Computed values

We ran LAK on r2SCAN geometries on an H atom (of a hydroxyl; nearest O at 0.983 and 1.97 Å; its O has Ga at 1.92 Å (which has 4 O), Ga at 1.92 Å (4 O)) at interstitial H (charge -1; as a hydroxyl; nearest metals Ga at 2.3 Å, Ga at 2.4 Å, Ga at 3.0 Å, Ga at 3.0 Å and Ga at 3.1 Å) in InGaZnO4 (amorphous, low density, 5.53 g/cm³) (remark: such values missed their lab check, which had only other elements; a learned potential made the glass; metals trap two of the electrons, and in HSE06 such forms are almost never as stable as charge +1; includes a lasting rearrangement of the glass) and found that its ²H quadrupole coupling constant C_Q is 0.240 MHz and its electric field gradient asymmetry parameter is 0.11.